α-cristobalite SiO2(101) with 4.9 single silanols per nm², reaction OH* + phenol → OPh* + H2O (surface group's replacement), 1.63 nm² cell
functional: HSE06-D3(BJ)//r²SCAN+rVV10
remark: not checked against measurements
E(TS) − E(adsorbed reactants): 1.62 eV
ΔE‡ relative to separated reactants: 0.61 eV
reverse barrier from the adsorbed products: 1.14 eV

a-GeSe, reaction Ge-Ge + H2S → Ge-SH + H-Ge of one molecule with one Ge-Ge bond, at the bond with the lowest transition state found
functional: r²SCAN+rVV10
remark: barely checked against measurements; a learned potential made the glass; probably about 0.2 eV too low, to judge by coupled cluster on molecules
activation barrier ΔE‡ referenced to the molecule's most stable precursor state at the bond: 0.51 eV

InN (10-10) surface, otherwise clean, reaction Al(CH3)3(g) + NH2* → NH(Al(CH3)2)* + CH4(g) (exchange with a surface group; the two bonds swap partners) at a surface In atom, a neighbouring N bears H, 1.61 nm² cell
functional: HSE06-D3(BJ)//r²SCAN+rVV10
remark: not checked against measurements; the surface rearranged as it relaxed
surface reaction barrier from the adsorbed reactant, E_act: 1.65 eV
apparent activation energy (TS relative to the separated reactants): -1.31 eV
reverse barrier from the adsorbed products: 1.67 eV

fluorinated monoclinic HfO2(-111), with 18.3 F per nm², ligand transfer F* + SiF2Cl2 → Cl* + SiF3Cl, which hands Cl to a top Hf atom (originally bonded to 5 F and 3 O), 1.31 nm² cell
functional: rev-vdW-DF2//r²SCAN+rVV10
remark: r2SCAN+rVV10 missed its lab check on barriers; the barrier may be largely the molecule's release from another site; the starting site has a lower form; the surface is metastable, as it has a lower form
forward activation barrier starting from the adsorbed reactant: 1.05 eV
energy of the transition state relative to the isolated reactants: 0.70 eV
reverse barrier from the adsorbed products: 0.56 eV

F-covered Ta(110) (7.3 F atoms per nm² on the terrace), etch step *TaF2 + *F → TaF3(g) (the Ta is an adatom, and takes F from the terrace), 1.23 nm² cell
functional: r²SCAN+rVV10
remark: not checked against measurements
Ea: 1.08 eV
reverse activation barrier relative to an intermediate: 0.56 eV

Ge(111), with one F on each top Ge atom, etch step Cl2(g) → Cl (on a further Ge) + Cl (on a further Ge), with the surface's Ge-Ge and Ge-Ge parted, and Ge-F formed (the first reaction of Cl2 near the Ge-Ge back bond of (*Ge)GeF3; once the site has reacted with 2 F2), 1.25 nm² cell
functional: HSE06-D3(BJ)//r²SCAN+rVV10
remark: r2SCAN+rVV10 missed its lab check on barriers; an adsorbed atom starts beneath the surface; another bond may react more easily
forward activation barrier starting from the adsorbed reactant: 1.26 eV
energy of the transition state relative to the isolated reactants: 1.10 eV
overall activation energy, taken as the largest climb from any state to a later one: 1.26 eV

H-covered Si(001)-2×1, strained by +1.5% in its plane, reaction H* + H* → H2(g) (recombinative desorption; both atoms leave one Si atom) with both atoms from the first of two neighbouring top atoms that aren't dimerised (SiH-H and SiH-H), 2.44 nm² cell
functional: rev-vdW-DF2//r²SCAN+rVV10
remark: r2SCAN+rVV10 missed its lab check on barriers
reaction barrier, largest energy increase from a minimum to a saddle: 1.86 eV
back-reaction barrier (largest minimum-to-saddle climb): 0.14 eV

β-Si3N4(0001) with 6.0 NH2 and 6.0 NH per nm², etch step (*N)2(*NH)Sn(NH2) + HF(g) + H2O(g) → (*N)2(*NH)SnF + H2O(g) + NH3(g) (HF replacing NH2, with H2O as the proton's relay; Sn in place of the reacting Si atom), 1.50 nm² cell
functional: r²SCAN+rVV10
remark: this method missed its lab check on barriers; a proton is already shared or passed in the adsorbed state
E(TS) − E(adsorbed reactants): 0.40 eV

otherwise adsorbate-free AlN(10-10), reaction C2H5* + H* → C2H6(g) (recombinative desorption) at two top atoms that face each other across a trough (Al-C2H5 and N-H), 1.23 nm² cell
functional: r²SCAN+rVV10
remark: this method missed its lab check on barriers; the saddle covers only part of the step
ΔE‡ from the start of the reaction path: 1.16 eV
largest energy rise from any state to any later state along the reaction coordinate, including product desorption: 1.21 eV

bare GaAs(110) slab, etch step *AsH2 + *AsH → *As + AsH3(g) (AsH3 forming from AsH2 and a neighbouring AsH; once the site has reacted with 3 HF), 1.35 nm² cell
functional: RPBE//r²SCAN+rVV10
remark: not checked against measurements; a higher saddle may lie on the way; the initial surface may have a lower form; the reference surface relaxed to a lower form; the saddle covers only a later part of the step
Ea: 0.95 eV

(2×1)-reconstructed Si(001) slab with the remaining surface sites capped by H atoms, reaction F* + H* → HF(g) (recombinative desorption) at facing atoms of two dimer rows (Ge-F and Ge-H), 2.36 nm² cell
functional: rev-vdW-DF2//r²SCAN+rVV10
remark: r2SCAN+rVV10 missed its lab check on barriers; a state with two lone dangling bonds may have a lower, spin-polarized form
Ea: 1.80 eV
reverse barrier from the adsorbed products: 0.18 eV
largest energy rise from any state to any later state along the reaction coordinate, including product desorption: 2.02 eV

amorphous Ga2O3, reaction Ga-O + H2 → Ga-H + H-O of one molecule with one Ga-O bond, at the bond with the lowest transition state found
functional: r²SCAN on r²SCAN+rVV10 geometries
remark: barely checked against measurements; a learned potential made the glass; probably about 0.2 eV too low, to judge by coupled cluster on molecules; the search is unsure in glasses with a metal; reducing the cations instead may be far more favourable
activation barrier ΔE‡ referenced to the molecule's most stable precursor state at the bond: 0.28 eV